Computed values

At the HSE06@PBE level, tetragonal LiBGeO₄ (#82) (+1% biaxial strain in the (110) plane) shows a calculated lowest direct bandgap of 6.892 eV. At the r2SCAN level, orthorhombic Ca₂PN₃ (#64) shows a calculated lowest direct bandgap of 3.092 eV. At the rev-vdW-DF2 level, B5H9 (I4mm) shows a calculated lowest direct bandgap of 5.694 eV. At the DD-RSH-CAM level, monoclinic magnesium tantalum nitride Mg₂TaN₃ (#15) shows a calculated lowest direct bandgap of 3.887 eV.